SevenNet-l3i5 (machine-learned potential) run on Ge3Mn5 (I4/mcm, no. 140) finished: B0 = 58 GPa
r2SCAN run on GeMgTe2 (P4/mmm, no. 123) finished: B0 = 54 GPa
r2SCAN run on Hf3TaSn2 (P-3m1), on the lattice of Ti3TaSn2 finished: B0 = 220 GPa
MACE-MPA-0 (machine-learned potential) run on C4NbW2Zr (P-1, no. 2) finished: B0 = 352 GPa
MACE-MPA-0 (machine-learned potential) run on Au6ScZn (Cm, no. 8) finished: B0 = 116 GPa
MACE-MPA-0 (machine-learned potential) run on V2Si (I4/mcm) finished: B0 = 179 GPa
PET-OMAD-S (machine-learned potential) run on C5Ge4W (R3m, no. 160) finished: B0 = 189 GPa
rev-vdW-DF2 run on S4SeTi (P2/m, no. 10), with the lattice vectors of ZrSeS4 finished: B0 = 22 GPa
HSE06 run on CaCdGa3 (I-4m2) finished: B0 = 54 GPa
PBEsol run on CaLa2O4 (Fd-3m, no. 227) finished: B0 = 97 GPa
PET-OMat-S (machine-learned potential) run on RuCu2Pt2Pd4 (Imm2) finished: B0 = 174 GPa
PET-OMat-S (machine-learned potential) run on Ge2IrNi2Ti (P4mm, no. 99) finished: B0 = 178 GPa
r2SCAN run on O6ScTaZr (P-31c, no. 163), with the lattice vectors of ScTiTaO6 finished: B0 = 239 GPa
BEEF-vdW run on Hf2OZr2 (P4/mmm, no. 123) finished: B0 = 133 GPa
PET-OMAD-S (machine-learned potential) run on SbScTe (P4/nmm, no. 129) finished: B0 = 66 GPa
PBEsol run on Cs2H6Si (Fm-3m, no. 225) finished: B0 = 19 GPa
PET-OMat-S+D3(BJ) (machine-learned potential) run on Hg3Zn3S4Se2 (P3m1) finished: B0 = 59 GPa
LDA run on Ti3Ge (Pm-3n) finished: B0 = 146 GPa
PET-OMat-S (machine-learned potential) run on Ir4Pd3V (I4/mmm, no. 139), with the lattice vectors of VIr4Ni3 finished: B0 = 458 GPa
MACE-MPA-0 (machine-learned potential) run on NbPt8 (I4/mmm, no. 139) finished: B0 = 259 GPa
PET-OMat-S (machine-learned potential) run on Al4Ga2N5P (P3m1, no. 156) finished: B0 = 151 GPa
PBEsol run on Co2Ir3Mo (C2/m, no. 12) finished: B0 = 312 GPa
PBEsol run on GaHf2O6Rb (P4/mmm, no. 123) finished: B0 = 155 GPa
PET-MAD-S 1.6 (machine-learned potential) run on MgSn2ZnTe4 (P2/m) finished: B0 = 44 GPa
PET-OMAD-S (machine-learned potential) run on CdCu2Se4Sn (Ama2, no. 40) finished: B0 = 56 GPa
rev-vdW-DF2 run on As2S2Se (R3m) finished: B0 = 43 GPa
MACE-MPA-0+D3(BJ) (machine-learned potential) run on Cs2I6Np (Fm-3m, no. 225) finished: B0 = 12 GPa
PBEsol run on MgNi5Sn (P4/mmm, no. 123) finished: B0 = 147 GPa
PET-OMAD-S (machine-learned potential) run on C2CdN2S2 (C2/c, no. 15) finished: B0 = 10 GPa
PET-MAD-S 1.6 (machine-learned potential) run on AgAlRu3Ta3 (Pmm2, no. 25) finished: B0 = 189 GPa
SevenNet-0+D3(BJ) (machine-learned potential) run on Ni2Si2TiZr (R3m, no. 160) finished: B0 = 149 GPa
PET-OMAD-S (machine-learned potential) run on Cu3Hf4 (I4/mmm, no. 139) finished: B0 = 119 GPa